DFT results

crystal, space group, theory, result
Sc2ZrC2Bi2, R-3m, r2SCAN+D4, total magnetic moment per atom 0.00 μB/atom
orthorhombic Mn₈Ge₂B₃, "Pmmn, orthorhombic", r2SCAN, modulus of rigidity 100 GPa; elastic modulus 236 GPa
tetragonal Ca₆CoFe(SeO₃)₈, "I-4, tetragonal", r2SCAN+U, bulk modulus K 51 GPa
monoclinic LiCaMg₄Cr₄Si₅O₂₀(AsO₄), "C2, monoclinic", r2SCAN+U, largest atomic magnetic moment 2.43 Bohr magnetons; net magnetization 0.00 T; magnetic energy difference ΔE = E_other − EFM (lowest-energy other order) -1 meV per magnetic atom
triclinic TlBa₆Sr₆(O₂)₁₃(100) surface, "P-1, triclinic", r2SCAN, WF 4.41 eV
RbTlTi2O5, P21/c, HSE06, computed direct gap Eg^dir 4.53 eV; computed SOC-corrected band gap 4.25 eV; volumetric mass density 5.21 g/cm³; signed distance to the hull of all other phases (positive above) 33 meV per atom
cubic Laves phase LuCo2, Fd-3m, "r2SCAN, from the Fermi surface", average plasma frequency 3.47 eV
GdAg7V8O8F32, P1, r2SCAN, bulk modulus K 33 GPa